We ran r²SCAN+rVV10 on V$_3$Sb(110) (Pm$\bar{3}$n) grown on AlSb(110) (F$\bar{4}$3m) and found that its minimum atom–atom distance between film and substrate is 2.46 Å and its interface dipole potential is -0.50 eV.
When the ML ZrNCl/Pt(100) interface is calculated with r²SCAN+rVV10, the unrelaxed work of separation W$_{sep}$ is 0.443 J m-2, the vertical distance between the monolayer and the surface is 3.029 Å, the work function Φ of the contact is 5.812 eV and the shift of the vacuum level caused by the 2D overlayer is -0.759 eV.
We ran r²SCAN+rVV10 on Pt$_2$Ge(10$\bar{1}$0) (P$\bar{6}$2m) grown on Ag$_2$ZnSiO$_4$(010) (Pc) and found that its minimum atom–atom distance between film and substrate is 1.88 Å and its interface dipole potential is -0.15 eV.
We ran a dielectric-dependent hybrid+SOC on the KNbO$_3$/Ba$_{0.5}$Pb$_{0.5}$Ti$_{0.75}$Ge$_{0.25}$O$_3$ heterojunction, pseudomorphic on Ba$_{0.5}$Pb$_{0.5}$Ti$_{0.75}$Ge$_{0.25}$O$_3$(001) (remark: this method failed a lab check: barrier for electrons) and found that its CBM of the second layer relative to the first layer is 0.513 eV.
When 4H-SiC covered by a-Hf$_2$Y$_2$O$_7$ is calculated with dielectric-dependent PBE0 (remark: a learned potential made the glass), the calculated E$_g$,ins is 6.185 eV.
We ran r²SCAN+rVV10 on I-42d ZnSnAs2(110) on I-42d CuGaTe2(110) (remark: not checked against measurements) and found that its VBM of the film relative to the substrate is -0.31 eV and its CBM of the film relative to the substrate is -0.64 eV.
We ran r2SCAN on the NiZn/GaN(0001) interface and found that its interfacial energy is 1.42 J m-2.
We ran r²SCAN+rVV10 with HSE06 band edges on the Rb$_2$O(111) (Fm$\bar{3}$m)/CdS(0001)A (P6$_3$mc) heterointerface and found that its VBM of the film relative to the substrate is 0.13 eV and its CBM of the film relative to the substrate is 0.68 eV.
When the Rb$_2$SnCl$_6$(100) (Fm$\bar{3}$m)/Bi$_{12}$SiO$_{20}$(100) (I23) heterointerface is calculated with r²SCAN+rVV10 with HSE06 band edges, the VBM of the film relative to the substrate is -0.95 eV.
We ran HSE06 on substitutional Sb on Ge or Si sites at the Si$_{0.5}$Ge$_{0.5}$/Si(111) interface (1.95×10¹⁴ per cm²) (remark: the alloy is an ordered stand-in) and found that its relative energy when substituting for Si in the bulk-like region of Si (main interface site = 0) is -0.01 eV, its relative energy (Si site in the 3rd Si atomic layer vs. main interface site) is 0.00 eV, its ΔE vs. main interface site (Si site, atomic layer 1 of Si) is 0.00 eV and its energy at the Ge site in bulk Si$_{0.5}$Ge$_{0.5}$ relative to the main interface site is 0.06 eV.
When a Fe$_3$Si(111) (Fm$\bar{3}$m)/Ga$_2$Te$_5$(100) (I4/m) stack is calculated with r²SCAN+rVV10 with HSE06 band edges (remark: this method failed a lab check: a barrier's change between two metals on one substrate), the Schottky barrier to the conduction band is 0.47 eV and the Schottky barrier to the valence band is 1.02 eV.
When the In$_{0.875}$Al$_{0.125}$As/InAs$_{0.625}$P$_{0.375}$ heterojunction, pseudomorphic on InP(001) is calculated with HSE06+SOC, the CBM of the second layer relative to the first layer is 0.001 eV, the VBM of the first layer relative to the second layer is 0.096 eV, the calculated E$_g$(first layer) is 0.600 eV and the calculated E$_g$(second layer) is 0.697 eV.